{"formula": "BaSrLa₂Se₄", "sg": "P2/m, #10", "xc": "r²SCAN+rVV10", "atomic volume [Å³/atom]": 30}